Calculated properties

Calculations on the (100) face of Pb2CsCl5 (Immm) (film thickness 4.3 Å) with DFT (r2SCAN) yield an IP of 6.49 eV. With hybrid DFT (HSE06), we obtain for the (11-20) face of InCdTlBr6 (P312) (film thickness 3.5 Å) an IP of 7.70 eV. With HSE06+D3(BJ), we obtain for a two-dimensional crystal of β-TeI (C2/m) (number of layers: 2) an IP of 6.35 eV. With DFT (r2SCAN), we obtain for the (010) surface of Sr2ZnPBi (P21/m) (6.7 Å film) an IP of 3.87 eV. With DFT (r2SCAN), we obtain for the (001) surface of InRhO3 (Pnma) (7.9 Å film) an IP of 5.21 eV. Calculations on the (110) face of Ga2SiS (I-42d) (film thickness 5.9 Å) with PBEsol+D3(BJ) yield an IP of 5.08 eV. Calculations on a two-dimensional crystal of TeAsI (P21/m) (number of layers: 3) with HSE06+D3 yield an IP of 5.78 eV. Calculations on a two-dimensional crystal of W2S3Se (Pc) (layer count 1) with rVV10 (remark: doubtful) yield an IP of 5.46 eV. With HISS, we obtain for a (101)-oriented slab of PtTe (about 14 Å thick, with sulfur in place of the outermost tellurium) an IP of 5.98 eV. With optPBE-vdW, we obtain for the (11-20) face of In3Sc2N5 (R3m) (film thickness 3.5 Å) an IP of 4.62 eV. Calculations on a two-dimensional crystal of Zr2SSe3 (Pmn21) (number of layers: 2) with rVV10 (remark: doubtful) yield an IP of 5.76 eV. With r²SCAN+D3(BJ), we obtain for the (010) face of In5NP3As (Cm) (film thickness 4.0 Å) an IP of 5.65 eV. With vdW-DF2, we obtain for a sheet of Li2PdBr6 (P-31m) (4 layers) an IP of 7.28 eV. With DFT (LDA), we obtain for the (010) surface of α-PbO2 (Pbcn) (11.9 Å film) an IP of 7.31 eV. Calculations on a two-dimensional crystal of In8TeS2Se5 (Pm) (number of layers: 2) with rVV10 (remark: doubtful) yield an IP of 5.60 eV. Calculations on the (110) face of ZnBaP (C2/m) (film thickness 11.7 Å) with DFT-PBEsol yield an IP of 2.70 eV. With rVV10, we obtain for a sheet of GeP (R3m) (1 layer) an IP of 5.89 eV. With mBEEF, we obtain for the (100) face of CdAs2 (Pna21) (film thickness 10.3 Å) an IP of 4.91 eV. Calculations on the (001) face of ZrSrO3 (C2/c) (film thickness 11.1 Å) with r²SCAN+D3(BJ) yield an IP of 5.41 eV. With vdW-DF3-opt1, we obtain for the (100) face of ZnBaOS (Pca21) (film thickness 12.5 Å) an IP of 4.46 eV. Calculations on the (010) face of Hf2N2O (P21/m) (film thickness 3.4 Å) with r²SCAN+rVV10 yield an IP of 5.05 eV. Calculations on the (100) face of CdPb4S3Se2 (I4mm) (film thickness 4.2 Å) with WC yield an IP of 5.00 eV. Calculations on a (10-10)-oriented slab of SnSc2MgO6 (thickness: approx. 9 Å, indexing: ordered cell) with HISS yield an IP of 6.69 eV. Calculations on the (100) surface of RaAgPoF (P4/nmm) (7.0 Å film) with DFT-PBEsol yield an IP of 3.19 eV. Calculations on the (100) face of AlNaSe2 (I4/mcm) (film thickness 15.1 Å) with HISS yield an IP of 7.09 eV. Calculations on the (010) face of Zn4CdSe2Te3 (Cm) (film thickness 6.3 Å) with hybrid DFT (HSE06) yield an IP of 5.94 eV. With HSE06+D3, we obtain for a two-dimensional crystal of Y2CI2 (R-3m) (layer count 1) an IP of 5.62 eV. Calculations on the (010) face of SnHgAg2S3Te (Cm) (film thickness 12.3 Å) with HISS yield an IP of 6.77 eV. With DFT-PBEsol, we obtain for a two-dimensional crystal of SnZrS4 an IP of 6.58 eV. Calculations on the (100) face of TiZr2O6 (P42/mnm) (film thickness 4.8 Å) with DFT (r2SCAN) yield an IP of 8.02 eV. Calculations on the (110) face of Al2CO (I-42d) (film thickness 7.8 Å) with LAK yield an IP of 5.04 eV. With vdW-DF2, we obtain for the (100) surface of MgHgS2 (Pna21) (3.5 Å film) an IP of 5.92 eV.